Simulation summary

crystal; space group; system; theory; remark; result
VPO4F; C2/c; Fe substituting for V, 1 in 4; GGA-PBEsol; -; "unit cell dimension a 7.209 angstrom; lattice parameter b 7.180 angstrom; c 7.211 angstrom; average of the 6 shortest interatomic distances from the doping site 1.968 angstrom; atomic volume change ΔΩ/Ω0 0.547 %"
SnSi7; #121; As-for-Sn substitution, 1 in 4; r2SCAN meta-GGA; -; "unit cell dimension a 5.573 angstrom; c 10.97 angstrom; average of the 4 shortest interatomic distances from the doping site 2.463 angstrom; atomic volume change ΔΩ/Ω0 -1.634 %"
MoWSi3C5; #160; -; r2SCAN meta-GGA; -; "unit cell dimension a 6.195 angstrom; c 41.02 angstrom"
NiPt5; #189; -; GGA-PBEsol; -; "unit cell dimension a 4.694 angstrom; c 4.552 angstrom; density ρ 19.77 g cm⁻³; average nearest-neighbor distance 2.697 angstrom; shortest interatomic distance 2.684 angstrom"
Al8P2As3Sb3; #8; Se-for-Sb substitution (site 1 of 3), 1 in 12; r2SCAN meta-GGA; -; "unit cell dimension a 26.80 angstrom; lattice parameter b 4.103 angstrom; c 7.099 angstrom; average of the 4 shortest interatomic distances from the doping site 2.560 angstrom; atomic volume change ΔΩ/Ω0 -0.894 %"
ScYAsTe; #160; -; r2SCAN meta-GGA; -; "unit cell dimension a 4.040 angstrom; c 21.19 angstrom; density ρ 5.593 g cm⁻³; average nearest-neighbor distance 2.822 angstrom; shortest interatomic distance 2.698 angstrom"
Zn4RuHf5; #123; -; r2SCAN meta-GGA; -; "unit cell dimension a 3.258 angstrom; c 16.47 angstrom"
La2Ir3AgGa4; P-4m2; -; r2SCAN meta-GGA; -; "unit cell dimension a 4.312 angstrom; c 10.44 angstrom"
D019 SnTi3; #194; Li-for-Sn substitution, 1 in 6; r2SCAN meta-GGA; -; "unit cell dimension a 5.871 angstrom; c 4.738 angstrom; average of the 12 shortest interatomic distances from the doping site 2.910 angstrom; atomic volume change ΔΩ/Ω0 -0.841 %"
RuLaSi2; #11; Pd-for-Ru substitution, 1 in 8; r2SCAN meta-GGA; -; "unit cell dimension a 4.540 angstrom; lattice parameter b 4.133 angstrom; c 8.383 angstrom; average of the 5 shortest interatomic distances from the doping site 2.494 angstrom; atomic volume change ΔΩ/Ω0 0.447 %"
LaAuS2; Pc; -; r2SCAN meta-GGA; -; "unit cell dimension a 4.494 angstrom; lattice parameter b 9.184 angstrom; c 7.093 angstrom"
Bi2O2Se; #139; Be-for-Bi substitution, 1 in 10; r2SCAN meta-GGA; -; "unit cell dimension a 3.829 angstrom; c 12.46 angstrom; average of the 4 shortest interatomic distances from the doping site 1.755 angstrom; atomic volume change ΔΩ/Ω0 -1.848 %"
W3Se2Te4; P-6m2; Sb substituting for Se, 1 in 8; r2SCAN+rVV10; -; "unit cell dimension a 3.471 angstrom; c 21.38 angstrom; average of the 3 shortest interatomic distances from the doping site 2.739 angstrom; atomic volume change ΔΩ/Ω0 0.382 %"
chalcopyrite AlCuSe2; -; Ru-for-Al substitution, 1 in 10; r2SCAN meta-GGA; -; "unit cell dimension a 5.562 angstrom; c 11.15 angstrom; average of the 4 shortest interatomic distances from the doping site 2.413 angstrom; atomic volume change ΔΩ/Ω0 -0.185 %"
NbS; #156; Zn-for-Nb substitution, 1 in 18; r2SCAN meta-GGA; -; "unit cell dimension a 3.300 angstrom; c 3.327 angstrom; average of the 6 shortest interatomic distances from the doping site 2.539 angstrom; atomic volume change ΔΩ/Ω0 0.420 %"
Ga5N3P2; #160; Zn-for-Ga substitution (site 3 of 5), 1 in 15; GGA-PBEsol; -; "unit cell dimension a 3.402 angstrom; c 43.10 angstrom; mean shortest interatomic distance from the doping site 1.932 angstrom; atomic volume change ΔΩ/Ω0 -1.229 %"
HfSeTe; #8; I-for-Te substitution (site 4 of 5), 1 in 10; r2SCAN+D3(BJ); -; "unit cell dimension a 33.38 angstrom; lattice parameter b 3.856 angstrom; c 6.590 angstrom; average of the 3 shortest interatomic distances from the doping site 2.995 angstrom; atomic volume change ΔΩ/Ω0 -0.049 %"
Cu5Pt6As; #71; -; r2SCAN meta-GGA; -; "unit cell dimension a 3.986 angstrom; lattice parameter b 7.005 angstrom; c 11.82 angstrom"
NiCo3Fe4B4; #38; Ru-for-Fe substitution (site 2 of 3), 1 in 12; GGA-PBEsol; -; "unit cell dimension a 7.009 angstrom; lattice parameter b 4.174 angstrom; c 7.055 angstrom; average of the 15 shortest interatomic distances from the doping site 2.483 angstrom; atomic volume change ΔΩ/Ω0 1.232 %"
BaAg2F8; I422; Zn substituting for Ag, 1 in 6; HSE06 hybrid DFT; -; "unit cell dimension a 5.810 angstrom; c 11.96 angstrom; average of the 4 shortest interatomic distances from the doping site 1.817 angstrom; atomic volume change ΔΩ/Ω0 -0.641 %"
Al4Cu4Mo3; #8; Au-for-Cu substitution (site 4 of 4), 1 in 12; r2SCAN meta-GGA; -; "unit cell dimension a 9.086 angstrom; lattice parameter b 3.674 angstrom; c 9.659 angstrom; average of the 11 shortest interatomic distances from the doping site 2.688 angstrom; atomic volume change ΔΩ/Ω0 1.335 %"
NbSeI3; #15; S-for-Se substitution, 1 in 8; r2SCAN+D3(BJ); -; "unit cell dimension a 7.142 angstrom; lattice parameter b 14.02 angstrom; c 13.74 angstrom; average of the 3 shortest interatomic distances from the doping site 2.380 angstrom; atomic volume change ΔΩ/Ω0 -0.323 %"
orthorhombic CdP2; -; Zn-for-Cd substitution, 1 in 8; r2SCAN meta-GGA; -; "unit cell dimension a 9.845 angstrom; lattice parameter b 5.390 angstrom; c 5.180 angstrom; average of the 4 shortest interatomic distances from the doping site 2.444 angstrom; atomic volume change ΔΩ/Ω0 -2.081 %"
Sn2Au9Ca3; #12; Sc-for-Ca substitution (18-fold site), 1 in 6; r2SCAN meta-GGA; -; "unit cell dimension a 13.44 angstrom; lattice parameter b 11.53 angstrom; c 3.997 angstrom; average of the 18 shortest interatomic distances from the doping site 3.487 angstrom; atomic volume change ΔΩ/Ω0 -3.153 %"
FrZnAs; P63/mmc; Cd substituting for Zn, 1 in 8; r2SCAN meta-GGA; -; "unit cell dimension a 4.303 angstrom; c 12.12 angstrom; average of the 3 shortest interatomic distances from the doping site 2.589 angstrom; atomic volume change ΔΩ/Ω0 1.872 %"
BaFeO6I; P312; -; r2SCAN meta-GGA; not the ground state; "unit cell dimension a 5.238 angstrom; c 5.751 angstrom"
La4SiAs2Se; P2/m; P substituting for Si, 12.5% P; r2SCAN meta-GGA; -; "unit cell dimension a 7.578 angstrom; lattice parameter b 4.374 angstrom; c 7.585 angstrom; average of the 6 shortest interatomic distances from the doping site 3.066 angstrom; atomic volume change ΔΩ/Ω0 -0.289 %"
Sb2Te2Se3; #12; -; rev-vdW-DF2; doubtful; "unit cell dimension a 13.19 angstrom; lattice parameter b 3.985 angstrom; c 8.506 angstrom; cell angle beta (conventional cell) 104.5 deg; average bond length from Se to its 2 closest atoms 2.757 angstrom"
Cd2Zn3S5; C2; -; HSE06 hybrid DFT; -; "unit cell dimension a 12.47 angstrom; lattice parameter b 5.614 angstrom; c 8.824 angstrom; density ρ 4.388 g cm⁻³; average nearest-neighbor distance 2.391 angstrom; cell angle beta (conventional cell) 134.6 deg"
TaHf2SSe5; -; Nb-for-Ta substitution in a sheet, 1 in 5; r2SCAN meta-GGA; -; "unit cell dimension a 3.651 angstrom; lattice parameter b 19.08 angstrom; vertical height h between the lowest and highest atoms 3.277 angstrom; average of the 6 shortest interatomic distances from the doping site 2.649 angstrom; per-atom area change ΔA/A0 0.180 %"
SrGeP2O8; #15; Sb-for-P substitution, 1 in 8; HSE06 hybrid DFT; -; "unit cell dimension a 16.52 angstrom; lattice parameter b 5.141 angstrom; c 7.992 angstrom; average of the 4 shortest interatomic distances from the doping site 1.848 angstrom; atomic volume change ΔΩ/Ω0 2.379 %"
hexagonal close-packed Ti; -; substitutional Ru atom, 1 in 36; GGA-PBEsol; -; "unit cell dimension a 2.892 angstrom; c 4.578 angstrom; average of the 12 shortest interatomic distances from the doping site 2.832 angstrom; atomic volume change ΔΩ/Ω0 -0.863 %"